We ran DFT (PBEsol) on Ir2As3N (P21) and found that its volume is 16 Å³ per atom.
We ran DFT (r2SCAN) on Ag2CuF4 (Cmce) (-0.5% biaxial strain in the (001) plane) and found that its longest distance from Ag to its first shell of neighbours is 2.516 Å and its strain normal to the (001) plane is 0.960 %.